Computed values

bare Ru(0001), intact adsorbed PH3, coverage 0.99 per nm² by r2SCAN on r2SCAN+rVV10 geometries (remark: at best metastable, as a reacted form is lower) -> work function after adsorption 4.46 eV
V_O in a-In-Ga-Zn-O (In:Ga:Zn = 5:1:6), 162-atom model no. 5 by r2SCAN + transition-state theory (remark: a learned potential made the glass; not checked against measurements) -> Arrhenius activation energy of the defect diffusivity (q = +2, 100–400 °C) 1.01 eV, base-10 logarithm of the diffusivity prefactor D0 in cm²/s in the +2 charge state, 100–400 °C -1.3
α-quartz SiO2 (space group P3221), As on Si's site next to interstitial H, in its lowest form at each charge by DFT (r2SCAN) (remark: not checked against measurements) -> P_min (q = 0), lowest principal value of the elastic dipole tensor Pij (P > 0 for expansion) 2.1 eV, intermediate eigenvalue of the elastic dipole tensor in charge state 0 (positive for lattice expansion) 5.9 eV, largest principal value of the elastic dipole tensor in charge state 0 (positive for lattice expansion) 10.3 eV
gas-phase dissociative ionization e⁻ + Al(C5Me5)Me2 → Al(C5Me5)Me + CH3⁺ + 2 e⁻ by B2GP-PLYP-D3(BJ)//ωB97X-D3(BJ) (remark: not checked against measurements) -> thermodynamic energy threshold E_thr at 0 K 12.99 eV
an isolated pair of neutral Ti and Au atoms, lowest electronic state found, the interaction energy over the bare nuclei's repulsion by scalar-relativistic r2SCAN (remark: not checked against measurements; r2SCAN's free Ti atom has a configuration that isn't the lowest in CCSD(T)) -> interatomic screening function at 1 Å separation 0.00620, interatomic screening function at 1.1 Å separation 0.00427, interatomic screening function at 1.2 Å separation 0.00293, interatomic screening function at 1.3 Å separation 0.00201, interatomic screening function at 1.4 Å separation 0.00135, interatomic screening function at 1.5 Å separation 0.000888
amorphous HfF4, reaction Hf* + F* + H(Me2amd)(g) → Hf(Me2amd)* + HF(g) (Me2amd = N,N'-dimethylacetamidinate) at a top Hf atom (originally bonded to 6 F), 1.39 nm² cell by ωB97M-V//r2SCAN+rVV10 (remark: not checked against measurements; one site of one small amorphous model) -> ligand uptake energy (negative = exothermic) -0.59 eV
loss of one H atom from adsorbed Mo(OH) to the surface, forming MoO* and H*, on Si-terminated Mo₃Si(110) by optB88-vdW//rev-vdW-DF2 (remark: this method puts whole depositions too far uphill) -> ΔE_rxn (species adsorbed separately) -0.01 eV
filled Re3B-type V₃PN, (100)-oriented single crystal, current direction [001], completely diffuse boundary scattering at the surfaces by r2SCAN + a Boltzmann size-effect model (remark: not checked against measurements; its bulk resistivity comes from a calculation that missed its lab check; the mean free path is too short for Boltzmann transport to be reliable) -> ρ(295 K) of a square wire, w = h = 5 nm 65.9 uOhm cm, ρ(295 K) of a square wire, w = h = 10 nm 58.5 uOhm cm, ρ(295 K) of a square wire, w = h = 20 nm 55.0 uOhm cm
the gas-phase reaction SbCl2(OH) → SbCl2 + OH by a collision-limit estimate on ωB97M(2)//PBE0-D3(BJ) (remark: not checked against measurements) -> log10 of an upper bound on the high-pressure rate constant in s⁻¹ at 200 °C -22.1, log10 of an upper bound on the high-pressure rate constant in s⁻¹ at 300 °C -15.2, log10 of an upper bound on the high-pressure rate constant in s⁻¹ at 400 °C -10.3
Si dangling bond back-bonded to three Si atoms near the HfO₂/Si(001) interface, 0.7 Å into the Si from interface 2, the lower (001) face of Si against HfO2, total charge 0, reaction: Si• + HCl → Si-Cl + H by RPBE + transition-state theory with a kT/h prefactor (remark: one path at one site in one model; the released atom ends up bonded, not free; the products have a lower arrangement; not checked against measurements) -> log10(k_rev/s⁻¹) with zero-point energy correction at 125 °C 0.0, log10(k_rev/s⁻¹) with zero-point energy correction at 400 °C 5.5
3C-silicon carbide (space group F-43m), magnesium interstitial migration, path: the lowest for long-range travel, charge +2 by hybrid DFT (HSE06) (remark: not checked against measurements) -> lowest eigenvalue of the saddle-point elastic dipole tensor relative to the orientation-averaged ground state (positive for lattice expansion) -11.5 eV, middle eigenvalue of ΔP = P_saddle − ⟨P_ground state⟩, with ⟨ ⟩ the average over orientations (positive for lattice expansion) 8.9 eV, largest eigenvalue of ΔPij = Pij(saddle) − ⟨Pij(ground state)⟩ averaged over orientations (positive for lattice expansion) 8.9 eV
Σ9 (110)/(-7-78)[1-10] asymmetric tilt grain boundary in bcc Ta by DFT-PBEsol (remark: the same calculation in r2SCAN missed its lab check; may depend on the cell's size) -> grain boundary energy per unit area 1.450 J/m^2
interstitial chlorine in low-density amorphous InGaZnO₄ (4.75 g/cm³), form at this site for q = -1: chloride ion, bonds: Cl–In 2.56 Å and Cl–In 2.74 Å, EC − EF = 0 eV, reference: ½Cl₂ by HSE06 (relaxed in HSE06) (remark: a learned potential made the glass; not checked against measurements; one site in one model) -> formation energy at charge -1 -1.91 eV
a-InGaO (In:Ga = 3:1), In atom (bonded to 6 O; 3.92 Å from the defect) at an O vacancy holding one H (charge +1; as H on metal; the missing O was bonded to 1 In and 2 Ga; nearest metals Ga at 1.8 Å, Ga at 2.2 Å, In at 2.3 Å, In at 3.2 Å and Ga at 3.2 Å) by DFT (r2SCAN) (remark: not checked against measurements; a learned potential made the glass; without the cell's charged background, about 0.2 eV higher per unit of positive charge; with the core hole its sign may differ) -> In 1s binding energy shift without final-state effects, relative to the In average in the defect-free film 0.04 eV, In 1s binding energy shift in the initial-state approximation, relative to the same atom without the defect 0.06 eV
rutile germanium dioxide, Taᵢ defect by DD-RSH-CAM (remark: a lower state may be missing; spin-orbit coupling matters here, and is left out; less sure for a partly filled d or f shell; an unsure finite-size correction; the host's gap may be too wide; this method missed its lab check) -> ε(5+/3+) − Ev 3.17 eV, Ec − ε(5+/3+) 2.06 eV
InAs(110) at zero adsorbate coverage, etch step HBr(g) → Br (on 1 In) + H (on 1 As) (HBr splitting its H-Br bond, starting over In and As), 1.57 nm² surface cell by transition-state theory on RPBE//r2SCAN+rVV10 (remark: not checked against measurements) -> log10 r (r in s⁻¹ per free site) from the gas phase at 1 Torr, 25 °C -1.3, log10 r (r in s⁻¹ per free site) from the gas phase at 1 Torr, 250 °C 0.4, log10 r (r in s⁻¹ per free site) from the gas phase at 1 Torr, 600 °C 1.4
clean, stepped (001) surface of silicon (2×1, SB steps, rebonded edge), reaction Si2H6(g) → Si2H5* + H* (dissociative adsorption) at two neighbouring rebonded atoms at a step's foot (bare Si and bare Si), 4.73 nm² surface cell by r2SCAN+rVV10 (remark: this method missed its lab check on barriers; a structure isn't fully relaxed; the steps were kept buckled, though a level form with spins is lower in some methods) -> activation energy of the reverse reaction 2.03 eV
decomposition of surface-bound Ta(CH₃O) to Ta* and CH₃O* on Al-terminated Al₃Ta (110) by optB88-vdW//rev-vdW-DF2 (remark: the same calculation in rev-vdW-DF2 missed its lab check) -> barrier height from the adsorbed reactant to the transition state 0.96 eV
antipolar orthorhombic (Pbca) HfO2 with Si on 6.25% of the cation sites, with the dopants filling adjacent cation planes in turn, normal to the polar phase's c axis, supercell of Hf₃₀Si₂O₆₄, σij = 0 for all components by r2SCAN+rVV10 (remark: not checked against measurements) -> energy referenced to the polar Pca21 structure 14.3 meV per formula unit
layer of adsorbed OH on silicon-terminated CoSi₂ (111), surface cell area 1.12 nm² by optB88-vdW//rev-vdW-DF2 (remark: not checked against measurements; the surface itself rearranges; lies above a mixture of thinner and denser layers in rev-vdW-DF2; may be far too high, as forms that rebuild the surface were set aside) -> E_form per adsorbate (mean, 16.1 nm⁻², reference states H₂O(g), H₂(g)) -0.90 eV
the second transition state in the aqueous cleavage of the Si-N bond of SiH(NH2)2-NHSiH3 (a cluster model of hydrogen-rich nitride or polysilazane) by water (helped by H3PO4), 3 further explicit waters, etchant at 1 mol/L, associative path; at this point: 2 H transfers by ωB97M-V/SMD//B3LYP-D4 -> Si-N Wiberg bond order (bond to the leaving group) 0.80, partial charge on the central Si from IAO population analysis 1.51 e, intrinsic atomic orbital (IAO) charge of the departing nitrogen -1.17 e
gas-phase reaction Mo(vtms)(CO)5 → Mo(CO)5 + SiMe3(vinyl), vtms: vinyltrimethylsilane by CCSD(T)//PBE0-D3(BJ) -> bond dissociation enthalpy at 298 K 131.2 kJ/mol
the aqueous cleavage of the Ge-O bond of Ge(OH)2F-OGe(OH)3 (a cluster model of GeO2) by OH⁻, 3 further explicit waters, etchant at 1 mol/L, associative path by LC-ωPBE-D3(BJ)/SMD//B3LYP-D4 (remark: this method missed its lab check; the change with temperature is unreliable) -> base-10 logarithm of the per-bond Eyring rate in s⁻¹ at 80 °C and an etchant concentration of 1 mol L⁻¹ 4.1
gas-phase oxidative addition MoCp2 + H2O → MoHCp2(OH) by ωB97M-V//ωB97X-D3(BJ) (remark: this method missed its lab check on transition metals' reaction enthalpies) -> reaction enthalpy ΔHr (298 K) -63.8 kJ/mol, Gibbs free energy of reaction at 100 °C and 1 bar 2.1 kJ/mol, Gibbs free energy of reaction at 200 °C and 1 bar 19.0 kJ/mol, Gibbs free energy of reaction at 300 °C and 1 bar 35.8 kJ/mol, Gibbs free energy of reaction at 400 °C and 1 bar 52.2 kJ/mol
gas-phase reaction HfH2 → HfH + H by ωB97M-V//PBE0-D3(BJ) (remark: not checked against measurements; spin-contaminated; spin-orbit coupling is treated only roughly) -> bond dissociation enthalpy at 298 K 294.0 kJ/mol, ΔGr at 298 K and 1 bar 265 kJ/mol, ΔGr at 500 K and 1 bar 244 kJ/mol, ΔGr at 700 K and 1 bar 223 kJ/mol
Sc(CH3)Cp2 adsorbed on Al/Sc-terminated Al3Sc(111) by rev-vdW-DF2 (remark: some starts fell apart, so it may be short-lived) -> minimum adsorbate–surface Sc–Al distance 2.75 angstrom, shortest Sc(adsorbate)–Sc(surface) bond length 3.68 angstrom, minimum adsorbate–surface C–Al distance 2.21 angstrom, minimum adsorbate–surface C–Sc distance 2.54 angstrom, minimum adsorbate–surface H–Sc distance 2.23 angstrom, longest Sc-C bond length in the adsorbate 2.81 angstrom
Ga₂O₃ (amorphous), O atom (neighbours Ga at 1.85 Å (which has 4 O), Ga at 1.89 Å (5 O), Ga at 2.04 Å (5 O); 2.37 Å from the defect) at an O vacancy (charge +2; the missing O was bonded to 3 Ga; nearest metals Ga at 2.1 Å, Ga at 2.1 Å, Ga at 2.3 Å, Ga at 2.7 Å and Ga at 3.1 Å) by LAK with a full core hole on r2SCAN geometries (remark: such values missed their lab check; a learned potential made the glass) -> O K-edge XAS onset shift vs. the same atom in the defect-free structure 0.23 eV, E_centroid(with defect) − E_centroid(without defect) for the same atom's O K-edge absorption -0.05 eV
monoclinic HfO2 (space group P21/c), Ru on Hf's site, net spin 1 μB at charge -3 and 0 μB at charge -4, in a metastable form at charge -3 by DD-r2SCAN (remark: one charge is never the lowest (negative U); a lower electronic state was found; the carrier changes its orbital on the way; one vibration describes it poorly; the host also self-traps holes; such barriers missed their lab check, and real ones can be far lower) -> Eb (Marcus), hole capture, q = -4 1.69 eV
bare (111)-oriented rhodium surface, surface Rh atom (bonded to 9 Rh, and to Al of the adsorbate; level with the adsorbate-free surface's top heavy atom) beside reacted AlCl3 (split into AlCl2 (on Rh) and Cl (on Rh)), coverage = 1.01/nm2 by RPBE ΔSCF on r2SCAN+rVV10 geometries (remark: its lab check passed, but had no case like this; other products may be lower) -> Fermi-referenced Rh 3d5/2 XPS binding energy calibrated to a single measured peak 306.90 eV, Rh 3d5/2 core-level shift with respect to the substrate line -0.32 eV
a-GaZnO (Ga:Zn = 1:5), O atom (neighbours Ga at 1.86 Å (which has 4 O), Zn at 1.95 Å (3 O), Zn at 2.00 Å (4 O), Zn at 2.02 Å (4 O); 3.37 Å from the defect) at an O vacancy (charge +1; the missing O was bonded to 4 Zn; nearest metals Zn at 1.8 Å, Zn at 1.9 Å, Zn at 2.4 Å, Zn at 3.0 Å and Zn at 3.1 Å) by HSE06 on r2SCAN geometries (remark: not checked against measurements; a learned potential made the glass; this form is never the stable one in HSE06) -> one-third of the trace of the ¹⁷O hyperfine tensor -35.1 MHz, principal ¹⁷O hyperfine coupling constant of smallest magnitude -28.1 MHz, ¹⁷O hyperfine principal value (intermediate in magnitude) -28.2 MHz, principal ¹⁷O hyperfine coupling constant of largest magnitude -49.0 MHz
Ce-alloyed polar Pca2₁ Hf₀.₅Zr₀.₅O₂ with Ce on 25% of cation sites, stress-free, single Hf₁₂Zr₁₂Ce₈O₆₄ special quasirandom structure, collective polarization reversal through the nonpolar tetragonal intermediate by HSE06 on r2SCAN+rVV10 geometries (remark: not checked against measurements) -> polarization reversal barrier 15.8 meV per formula unit
substitutionally Sb-doped Σ5 (210)[001] symmetric tilt GB in fcc Cu, GB doped with 1 Sb per 0.14 nm², tension along z (GB normal) at 0 K, εxx = εyy = 0, 30-site bicrystal, min. width 3.6 Å, inter-GB distance 12 Å, εzz referred to the undoped bicrystal length, σzz > 0 for tension by DFT (r2SCAN) -> normal stress at 0% strain -11.4 GPa, normal stress at 3% strain -4.2 GPa, normal stress at 6% strain 1.8 GPa, normal stress at 9% strain 6.4 GPa, normal stress at 12% strain 9.4 GPa, normal stress at 15% strain 11.7 GPa